Relaxed structures from a DFT study of an As dangling bond (backed by one Al, one Ga and one In) near the interface of Al2O3 on As-terminated In0.5Ga0.5As(001)

They can include metastable forms and reference structures, such as a clean host or a free molecule. Learned potentials proposed many of the starting structures, and made any amorphous part.

A reaction's end (Al58As56Ga24H5In24O82, net moment 1 μB), relaxed in r2SCAN:
249
Lattice="11.849 0 0 0 11.7451 0 -0.5169 -0.4714 31.2563" pbc="T T T"
H 4.63 6.18 0.139
As 0.881 0.63 0.241
As 7.959 2.034 0.278
As 8.154 7.685 0.287
As 10.643 4.781 0.398
As 0.682 6.431 0.478
As 9.607 9.672 0.646
As 4.057 9.999 0.645
In 11.814 2.708 1.552
In 5.593 3.057 1.56
Ga 8.533 0.009 1.736
Ga 2.66 5.418 1.713
In 5.96 8.64 1.789
Ga 2.632 11.67 1.752
Ga 9.035 5.881 1.892
In 11.7 8.541 1.862
As 4.114 7.104 3.035
As 4.176 1.375 3.097
As 10.104 1.356 3.114
As 7.375 4.367 3.057
As 1.44 10.073 3.247
As 1.408 4.069 3.314
As 7.36 10.203 3.311
As 10.158 7.262 3.528
Ga 8.693 2.805 4.559
In 5.745 5.729 4.614
Ga 2.831 8.592 4.639
In 11.635 11.589 4.639
Ga 2.864 2.732 4.715
In 5.666 11.652 4.685
In 11.737 5.619 4.783
Ga 8.719 8.737 4.828
As 1.443 1.266 6.125
As 7.345 1.358 6.092
As 4.2 4.245 6.144
As 10.024 4.205 6.147
As 7.294 7.211 6.148
As 4.137 10.101 6.13
As 1.481 7.166 6.156
As 10.108 10.179 6.225
Ga 8.703 -0.092 7.605
In 5.781 2.789 7.636
In 11.685 2.752 7.586
Ga 2.823 5.701 7.606
Ga 8.68 5.73 7.592
In 11.711 8.64 7.633
Ga 2.777 11.557 7.619
In 5.738 8.681 7.651
As 1.424 4.253 9.045
As 4.16 1.297 9.073
As 10.08 1.324 9.076
As 7.343 4.288 9.103
As 4.149 7.168 9.079
As 10.056 7.187 9.067
As 1.436 10.115 9.115
As 7.356 10.174 9.073
Ga 2.791 2.791 10.515
Ga 8.736 2.813 10.52
In 11.64 5.686 10.528
Ga 8.71 8.697 10.545
In 5.772 -0.133 10.588
In 11.67 -0.145 10.556
In 5.716 5.727 10.59
Ga 2.79 8.609 10.554
As 1.399 1.38 11.985
As 7.379 1.402 12.011
As 4.131 4.224 12.049
As 10.09 4.202 12.039
As 1.373 7.153 11.991
As 7.323 7.225 12.003
As 4.2 10.052 11.981
As 10.085 10.152 12.037
Ga 2.806 -0.161 13.294
Ga 8.674 5.704 13.397
Ga 8.769 -0.025 13.473
Ga 2.679 5.659 13.474
In -0.18 8.638 13.497
In -0.157 2.786 13.6
In 5.807 2.834 13.555
In 5.769 8.646 13.59
As 4.149 1.241 14.781
As 1.43 10.244 14.793
As 4.013 7.121 14.905
As 9.978 7.133 14.868
As 7.425 10.275 14.889
As 7.329 4.422 15.045
As 10.126 1.339 15.137
As 1.395 4.245 15.135
Ga 8.788 8.774 16.31
Ga 2.857 8.863 16.252
In 5.631 -0.202 16.37
Ga 2.795 2.519 16.404
Ga 8.698 2.93 16.467
In 11.533 5.781 16.483
In -0.089 -0.241 16.594
In 5.517 5.732 16.552
As 0.765 7.974 17.488
As 6.589 7.972 17.506
As 4.566 3.548 17.726
H 8.419 0.336 17.752
As 2.118 0.565 17.756
As 7.311 1.375 17.774
As 10.648 9.461 17.914
As 4.667 9.597 17.851
As 9.987 4.517 18.248
H 1.095 7.691 18.94
Al 3.015 3.967 19.421
O 9.624 -0.231 19.74
O 1.41 4.683 19.749
O 6.882 5.909 19.828
O -0.002 1.978 19.944
Al -0.159 3.764 19.861
Al 6.92 7.857 19.905
Al 1.578 1.072 20.046
Al 8.638 5.724 19.977
Al 7.451 1.761 20.207
O 6.948 9.632 20.181
O 4.536 0.358 20.333
O 8.778 7.501 20.399
Al 10.408 1.072 20.495
O 9.126 2.346 20.527
O 2.759 2.488 20.529
Al 8.347 10.682 20.51
O 3.821 5.179 20.553
Al 5.647 10.837 20.645
O 6.071 2.795 20.727
Al 4.468 1.967 20.791
Al 5.473 5.763 20.873
O 7.146 0.178 20.965
Al 2.132 5.858 21.031
O 5.451 7.533 21.08
O 1.153 -0.087 21.274
O 2.633 7.538 21.396
O 11.152 3.872 21.593
O 8.746 4.975 21.61
O 0.38 6.414 21.589
Al 9.857 8.262 21.655
O -0.295 8.923 21.826
O 9.137 9.889 21.879
Al 9.333 3.336 22.021
Al 4.139 8.336 22.007
O 4.746 10.047 22.024
O 10.516 0.767 22.278
O 6.232 5.144 22.404
Al 1.084 7.881 22.374
Al 0.666 10.431 22.36
O 4.368 2.696 22.508
Al 6.16 3.345 22.471
O 1.985 4.81 22.515
Al 0.175 5.017 22.622
O 7.788 2.58 22.653
Al 2.729 3.295 22.897
Al 7.922 5.915 22.924
O 9.305 7.177 22.985
O 1.949 9.423 23.023
Al 9.745 10.88 23.211
Al 11.424 1.872 23.345
O 1.251 2.472 23.358
Al 4.795 10.999 23.58
O 5.886 0.778 23.739
O 10.098 3.015 23.682
O 4.097 7.723 23.71
O 11.42 10.742 23.814
O 8.486 0.058 24.013
Al 7.469 1.507 24.026
O 3.54 0.527 24.138
O 1.213 7.342 24.08
O 7.094 7.098 24.182
O 6.106 3.161 24.319
O 11.432 5.189 24.31
O 8.301 4.872 24.4
O 6.149 10.055 24.368
Al 4.639 1.951 24.478
O 9.065 9.466 24.523
Al 8.807 7.745 24.607
Al 2.579 8.582 24.567
O 3.248 3.33 24.686
Al 5.404 7.186 24.754
Al 9.952 4.307 24.908
O 3.773 9.973 24.852
O -0.04 1.395 25.021
Al 7.732 10.481 24.965
Al 6.68 4.614 25.135
Al 1.502 2.389 25.266
O 5.134 5.494 25.294
Al 0.799 6.114 25.295
Al -0.132 -0.295 25.404
Al 3.022 -0.299 25.685
O 7.886 1.662 25.834
Al 3.62 4.646 25.905
O 2.443 5.885 25.891
O 9.54 6.988 25.957
Al 5.34 9.865 25.98
O 1.356 10.732 25.952
O 2.466 1.298 26.296
O 4.941 1.98 26.298
O 0.965 3.677 26.286
O 5.38 8.109 26.271
O 2.241 8.428 26.339
O 10.317 0.033 26.492
O 9.861 3.46 26.453
Al 9.529 1.668 26.61
O 7.125 10.278 26.599
Al 6.555 2.309 26.823
O 6.819 4.072 26.779
O 0.282 6.718 26.88
O 4.422 11.101 26.888
Al 10.582 7.55 27.226
O 11.146 9.243 27.266
Al 1.142 9.535 27.362
O 3.468 3.859 27.538
Al 2.155 6.93 27.463
Al 3.475 2.042 27.575
Al 1.172 3.688 28.018
O 3.874 6.456 28.045
Al 5.214 7.582 27.967
Al 10.618 10.812 27.998
Al 9.73 3.71 28.311
Al 7.682 10.025 28.269
O 9.38 1.939 28.38
Al 6.78 4.824 28.371
O 6.593 6.565 28.439
O 8.385 8.467 28.389
O 0.459 11.097 28.4
O 6.883 2.031 28.497
O 1.815 2.084 28.611
Al 4.751 11.236 28.649
O -0.463 4.119 28.699
O 1.68 5.395 28.701
O 1.787 8.409 28.701
O 9.045 11.116 28.735
O 8.492 4.918 28.758
O 10.344 6.776 28.828
O 4.704 9.082 28.773
O 4.448 1.321 28.908
O 6.53 11.158 29.027
Al 3.706 4.957 29.134
Al 8.447 6.853 29.079
Al 8.007 0.817 29.244
O 2.971 11.005 29.176
O 5.461 4.116 29.281
Al -0.07 5.764 29.325
Al 1.539 0.439 29.367
Al 3.088 9.243 29.561
Al 5.612 2.366 29.767
H 9.488 9.386 30.463
O 4.249 6.26 30.589
H 5.181 6.554 30.606
As 3.082 3.446 31.245

A reaction's end (Al58As56Ga24H5In24O82, net moment 1 μB), relaxed in r2SCAN:
249
Lattice="11.849 0 0 0 11.7451 0 -0.5169 -0.4714 31.2563" pbc="T T T"
As 0.985 0.694 0.248
As 4.05 4.809 0.16
As 8.242 7.671 0.27
As 8.345 1.843 0.358
As 10.637 4.73 0.403
O 5.432 6.071 0.41
As 0.636 6.426 0.491
As 9.711 9.62 0.642
As 3.881 9.699 0.609
H 2.888 8.624 0.963
In 5.897 2.81 1.322
In 11.771 2.672 1.601
In 5.948 8.39 1.64
Ga 2.674 11.605 1.763
Ga 8.688 11.624 1.794
Ga 2.598 5.692 1.918
Ga 9.05 5.838 1.897
In 11.722 8.524 1.924
As 4.271 1.359 2.98
As 7.386 4.29 3.018
As 10.175 1.284 3.228
As 4.171 7.142 3.232
As 7.325 10.077 3.211
As 1.441 4.053 3.296
As 1.461 10.07 3.304
As 10.173 7.208 3.546
Ga 8.721 2.777 4.572
In 5.789 5.625 4.642
In 5.725 11.61 4.607
Ga 2.942 2.708 4.655
Ga 2.857 8.623 4.734
In 11.768 5.58 4.807
Ga 8.701 8.703 4.792
In 11.698 11.555 4.751
As 1.532 1.267 6.139
As 7.365 1.307 6.08
As 7.323 7.16 6.149
As 4.228 4.181 6.167
As 10.049 4.175 6.169
As 1.493 7.143 6.187
As 4.197 10.133 6.157
As 10.101 10.117 6.233
In -0.122 2.726 7.588
In 5.811 2.724 7.646
Ga 2.845 5.667 7.614
Ga 8.711 5.706 7.609
In 5.771 8.646 7.642
Ga 8.721 11.614 7.606
In 11.712 8.602 7.657
Ga 2.835 11.559 7.652
As 4.198 1.275 9.127
As 10.107 1.293 9.071
As 1.448 4.228 9.067
As 7.365 4.25 9.103
As 4.173 7.144 9.079
As 10.071 7.155 9.105
As 1.46 10.095 9.109
As 7.375 10.139 9.086
Ga 2.814 2.773 10.539
Ga 8.763 2.784 10.521
In 5.739 5.697 10.585
In 11.662 5.657 10.553
Ga 2.808 8.586 10.553
Ga 8.727 8.674 10.565
In -0.156 11.573 10.555
In 5.803 11.569 10.617
As 1.414 1.354 11.996
As 7.405 1.377 12.025
As 1.394 7.136 12.007
As 7.333 7.197 12.013
As 4.212 10.019 12.003
As 10.107 10.134 12.049
As 4.15 4.213 12.066
As 10.104 4.173 12.058
Ga 2.818 -0.185 13.306
Ga 8.685 5.685 13.406
Ga 8.793 -0.045 13.486
Ga 2.698 5.643 13.49
In -0.159 8.624 13.51
In -0.14 2.757 13.611
In 5.822 2.811 13.557
In 5.778 8.607 13.608
As 4.157 1.226 14.791
As 1.446 10.229 14.82
As 4.026 7.087 14.943
As 9.991 7.119 14.874
As 7.44 10.249 14.891
As 1.407 4.224 15.149
As 7.336 4.4 15.056
As 10.147 1.317 15.156
Ga 2.866 8.837 16.273
Ga 8.806 8.761 16.317
In 5.645 -0.226 16.362
Ga 2.796 2.496 16.414
Ga 8.713 2.914 16.465
In 11.542 5.766 16.487
In 5.54 5.698 16.588
In -0.072 11.489 16.623
As 0.772 7.954 17.508
As 6.598 7.962 17.508
H 8.428 0.316 17.74
As 2.133 0.566 17.797
As 7.322 1.355 17.757
As 4.561 3.495 17.773
As 10.659 9.442 17.935
As 4.678 9.589 17.861
As 9.973 4.518 18.243
H 1.099 7.663 18.959
Al 2.993 3.975 19.429
O 9.605 -0.233 19.734
O 1.391 4.685 19.738
O 6.871 5.91 19.825
O -0.014 1.978 19.95
Al -0.181 3.765 19.851
Al 6.912 7.862 19.904
Al 8.625 5.726 19.974
Al 1.563 1.077 20.078
Al 7.457 1.759 20.179
O 6.933 9.635 20.178
O 4.519 0.385 20.304
O 8.763 7.503 20.4
Al 10.393 1.067 20.489
O 9.121 2.35 20.515
O 3.807 5.19 20.544
Al 8.325 10.687 20.509
O 2.727 2.524 20.649
Al 5.62 10.847 20.611
Al 4.495 2.004 20.73
O 6.103 2.822 20.695
O 7.122 0.186 20.946
Al 5.463 5.768 20.87
Al 2.116 5.87 21.024
O 5.443 7.537 21.076
O 1.127 -0.089 21.286
O 2.622 7.548 21.391
O 11.134 3.879 21.58
O 8.731 4.979 21.607
O 0.372 6.417 21.579
Al 9.836 8.27 21.655
O -0.317 8.921 21.832
O 9.116 9.896 21.88
Al 9.319 3.338 22.011
Al 4.132 8.343 21.995
O 4.722 10.062 22.001
O 10.485 0.764 22.27
Al 6.171 3.351 22.449
O 6.225 5.152 22.399
Al 1.07 7.881 22.371
Al 0.635 10.428 22.366
O 4.409 2.686 22.476
O 1.975 4.792 22.485
Al 0.17 5.015 22.607
O 7.785 2.571 22.651
Al 2.705 3.222 22.708
Al 7.909 5.924 22.921
O 9.287 7.186 22.985
O 1.92 9.424 23.025
Al 9.714 10.887 23.218
Al 11.403 1.873 23.317
O 1.231 2.453 23.284
Al 4.779 11.002 23.565
O 5.873 0.765 23.749
O 10.087 3.021 23.668
O 4.091 7.738 23.701
O 11.392 10.751 23.814
O 8.462 0.071 24.027
Al 7.44 1.52 24.039
O 3.517 0.543 24.103
O 1.225 7.319 24.068
O 7.082 7.108 24.189
O 6.105 3.159 24.3
O 11.421 5.197 24.292
Al 4.625 1.964 24.434
O 8.29 4.879 24.392
O 6.121 10.034 24.356
Al 2.57 8.586 24.549
O 9.039 9.478 24.521
O 3.218 3.322 24.597
Al 8.791 7.756 24.607
Al 5.392 7.199 24.756
O 3.75 9.991 24.835
Al 9.943 4.313 24.888
O -0.036 1.424 24.992
Al 7.696 10.485 24.958
Al 6.67 4.608 25.124
Al 1.514 2.42 25.179
O 5.125 5.494 25.262
Al 0.81 6.089 25.287
Al -0.146 -0.258 25.386
Al 3.002 -0.27 25.652
Al 3.595 4.643 25.784
O 7.842 1.659 25.86
O 2.474 5.933 25.905
O 1.339 10.77 25.932
O 9.531 7.004 25.955
Al 5.303 9.867 25.973
O 0.959 3.726 26.197
O 2.439 1.334 26.262
O 4.93 2.003 26.272
O 5.319 8.106 26.285
O 2.221 8.47 26.317
O 9.836 3.466 26.432
O 10.309 0.063 26.472
Al 9.495 1.676 26.597
O 7.084 10.273 26.591
O 6.803 4.077 26.773
Al 6.528 2.315 26.869
O 0.284 6.741 26.852
O 4.401 11.141 26.853
Al 10.583 7.566 27.213
O 11.133 9.268 27.255
Al 1.118 9.581 27.33
O 3.471 3.895 27.433
Al 2.12 6.999 27.443
Al 3.466 2.078 27.514
Al 1.076 3.691 27.938
Al 5.206 7.632 28.013
Al 10.607 10.84 27.98
O 3.807 6.576 28.217
Al 9.669 3.72 28.291
Al 6.74 4.863 28.345
Al 7.665 10.05 28.258
O 9.344 1.951 28.357
O 6.582 6.598 28.407
O 8.367 8.493 28.393
O 0.448 11.151 28.375
O 6.859 2.096 28.575
O 1.813 2.162 28.596
O 1.637 5.351 28.64
Al 4.743 11.283 28.608
O 11.331 4.122 28.659
O 1.754 8.469 28.666
O 4.709 9.176 28.74
O 9.033 11.13 28.7
O 8.452 4.933 28.752
O 10.337 6.778 28.808
O 4.415 1.382 28.869
Al 3.561 4.955 28.954
O 6.52 11.22 28.998
Al 8.434 6.875 29.076
O 5.366 4.188 29.212
O 2.975 11.059 29.164
Al 1.542 0.483 29.34
Al 8.007 0.827 29.261
Al -0.109 5.745 29.338
Al 3.074 9.296 29.504
Al 5.536 2.442 29.776
H 9.608 9.383 30.471
H 5.645 5.315 31.099

A reaction's end (Al58As56Ga24H5In24O82, net moment 1 μB), relaxed in r2SCAN:
249
Lattice="11.849 0 0 0 11.7451 0 -0.5169 -0.4714 31.2563" pbc="T T T"
H 4.63 6.187 0.138
As 0.884 0.631 0.242
As 7.96 2.034 0.277
As 8.157 7.686 0.287
As 10.648 4.782 0.399
As 0.685 6.433 0.478
As 9.61 9.673 0.646
As 4.059 10 0.644
In 11.818 2.709 1.552
In 5.597 3.059 1.56
Ga 8.536 0.01 1.736
Ga 2.664 5.419 1.712
In 5.963 8.641 1.788
Ga 2.637 11.671 1.752
Ga 9.039 5.882 1.892
In 11.704 8.543 1.862
As 4.118 7.104 3.034
As 4.18 1.376 3.097
As 10.108 1.357 3.114
As 7.38 4.367 3.057
As 1.444 10.074 3.247
As 1.412 4.07 3.315
As 7.364 10.204 3.311
As 10.162 7.263 3.528
Ga 8.697 2.805 4.559
In 5.75 5.729 4.614
Ga 2.836 8.593 4.639
In 11.639 11.589 4.638
Ga 2.869 2.733 4.714
In 5.67 11.653 4.685
In 11.742 5.619 4.783
Ga 8.724 8.737 4.827
As 1.448 1.266 6.125
As 7.349 1.358 6.092
As 4.205 4.245 6.143
As 10.028 4.205 6.147
As 7.298 7.211 6.148
As 4.141 10.101 6.13
As 1.486 7.166 6.156
As 10.112 10.178 6.225
Ga 8.707 -0.092 7.605
In 5.785 2.788 7.636
In 11.689 2.751 7.585
Ga 2.828 5.701 7.606
Ga 8.684 5.73 7.592
In 11.715 8.639 7.633
Ga 2.781 11.556 7.618
In 5.742 8.68 7.651
As 1.429 4.252 9.044
As 4.165 1.296 9.072
As 10.084 1.324 9.075
As 7.347 4.287 9.102
As 4.153 7.168 9.079
As 10.06 7.186 9.067
As 1.44 10.115 9.114
As 7.36 10.174 9.073
Ga 2.795 2.79 10.514
Ga 8.74 2.812 10.519
In 11.643 5.685 10.527
Ga 8.714 8.696 10.544
In -0.175 -0.146 10.555
In 5.776 -0.134 10.587
In 5.72 5.726 10.589
Ga 2.794 8.608 10.553
As 1.402 1.379 11.984
As 7.382 1.401 12.01
As 4.134 4.223 12.049
As 10.093 4.201 12.038
As 1.376 7.152 11.989
As 7.326 7.224 12.002
As 4.203 10.051 11.98
As 10.088 10.151 12.036
Ga 2.809 -0.162 13.293
Ga 8.677 5.703 13.396
Ga 8.771 -0.026 13.473
Ga 2.682 5.658 13.472
In -0.177 8.636 13.496
In -0.155 2.784 13.599
In 5.809 2.833 13.555
In 5.772 8.645 13.589
As 4.151 1.24 14.78
As 1.432 10.243 14.791
As 4.015 7.12 14.904
As 9.98 7.132 14.867
As 7.427 10.274 14.889
As 7.331 4.421 15.043
As 10.128 1.338 15.137
As 1.397 4.244 15.133
Ga 8.79 8.774 16.309
Ga 2.858 8.861 16.251
In 5.633 -0.204 16.369
Ga 2.796 2.518 16.403
Ga 8.699 2.93 16.466
In 11.534 5.78 16.482
In -0.087 -0.242 16.593
In 5.519 5.731 16.551
As 0.766 7.973 17.487
As 6.591 7.972 17.504
As 4.566 3.549 17.725
H 8.419 0.337 17.752
As 2.119 0.564 17.755
As 7.311 1.375 17.773
As 4.667 9.596 17.849
As 10.65 9.46 17.914
As 9.987 4.518 18.247
H 1.096 7.69 18.939
Al 3.015 3.969 19.419
O 9.624 -0.229 19.74
O 1.409 4.685 19.748
O 6.882 5.911 19.828
O -0.002 1.98 19.943
Al -0.16 3.765 19.86
Al 6.919 7.859 19.903
Al 1.578 1.074 20.044
Al 8.637 5.726 19.976
Al 7.45 1.763 20.206
O 6.948 9.634 20.179
O 4.536 0.36 20.332
O 8.777 7.503 20.398
Al 10.408 1.074 20.494
O 9.125 2.348 20.527
O 2.759 2.489 20.524
Al 8.347 10.684 20.509
O 3.82 5.181 20.552
Al 5.647 10.839 20.645
O 6.071 2.796 20.726
Al 4.466 1.969 20.79
Al 5.472 5.765 20.872
O 7.146 0.18 20.964
Al 2.131 5.86 21.029
O 5.451 7.535 21.079
O 1.152 -0.085 21.272
O 2.632 7.54 21.395
O 11.152 3.873 21.592
O 8.745 4.977 21.609
O 0.38 6.416 21.587
Al 9.856 8.264 21.654
O -0.296 8.925 21.825
O 9.137 9.891 21.878
Al 9.332 3.337 22.02
Al 4.139 8.338 22.006
O 4.746 10.05 22.024
O 10.516 0.77 22.278
O 6.231 5.146 22.404
Al 1.083 7.883 22.372
Al 0.666 10.433 22.358
O 4.367 2.699 22.507
Al 6.158 3.347 22.47
O 1.984 4.813 22.514
Al 0.174 5.019 22.621
O 7.787 2.582 22.653
Al 2.729 3.298 22.9
Al 7.921 5.917 22.923
O 9.304 7.179 22.984
O 1.949 9.425 23.021
Al 9.745 10.883 23.21
Al 11.424 1.875 23.344
O 1.251 2.474 23.359
Al 4.794 11.002 23.58
O 5.886 0.78 23.738
O 10.097 3.018 23.681
O 4.096 7.726 23.709
O 11.419 10.743 23.813
O 8.485 0.06 24.012
Al 7.469 1.509 24.025
O 3.539 0.529 24.138
O 1.212 7.344 24.079
O 7.093 7.1 24.181
O 6.104 3.163 24.319
O 11.432 5.191 24.309
O 8.301 4.874 24.399
O 6.148 10.057 24.367
Al 4.638 1.953 24.478
O 9.065 9.468 24.523
Al 8.806 7.747 24.606
Al 2.578 8.584 24.566
O 3.248 3.333 24.687
Al 5.403 7.188 24.753
Al 9.951 4.31 24.907
O 3.773 9.975 24.851
O -0.041 1.397 25.02
Al 7.732 10.483 24.964
Al 6.679 4.616 25.135
Al 1.5 2.391 25.266
O 5.134 5.497 25.293
Al 0.798 6.117 25.294
Al -0.133 -0.294 25.403
Al 3.021 -0.297 25.684
O 7.885 1.664 25.833
Al 3.62 4.648 25.905
O 2.442 5.886 25.889
O 9.54 6.989 25.956
Al 5.339 9.867 25.98
O 1.355 10.734 25.951
O 2.465 1.3 26.296
O 4.941 1.982 26.298
O 0.963 3.678 26.286
O 5.379 8.111 26.27
O 2.241 8.43 26.338
O 10.316 0.035 26.491
O 9.86 3.463 26.452
Al 9.529 1.67 26.609
O 7.125 10.28 26.598
Al 6.554 2.311 26.822
O 6.818 4.075 26.779
O 0.281 6.72 26.878
O 4.421 11.103 26.887
Al 10.581 7.552 27.225
O 11.145 9.245 27.265
Al 1.142 9.536 27.361
O 3.468 3.861 27.538
Al 2.154 6.931 27.461
Al 3.474 2.044 27.575
Al 1.171 3.69 28.018
O 3.874 6.457 28.043
Al 5.213 7.584 27.966
Al 10.618 10.814 27.997
Al 9.729 3.712 28.31
Al 7.682 10.027 28.268
O 9.38 1.94 28.378
Al 6.78 4.826 28.37
O 6.592 6.567 28.439
O 8.385 8.469 28.387
O 0.458 11.099 28.4
O 6.883 2.032 28.496
O 1.814 2.086 28.611
Al 4.75 11.237 28.648
O -0.464 4.12 28.699
O 1.679 5.396 28.7
O 1.787 8.411 28.7
O 9.045 11.118 28.735
O 8.492 4.92 28.757
O 10.344 6.777 28.827
O 4.703 9.083 28.771
O 4.448 1.323 28.908
O 6.529 11.159 29.026
Al 3.706 4.958 29.133
Al 8.447 6.855 29.079
Al 8.007 0.819 29.243
O 2.971 11.006 29.175
O 5.461 4.117 29.28
Al -0.07 5.765 29.325
Al 1.539 0.44 29.366
Al 3.088 9.244 29.56
Al 5.612 2.368 29.766
H 9.491 9.387 30.463
O 4.249 6.263 30.586
H 5.182 6.556 30.603
As 3.084 3.447 31.246
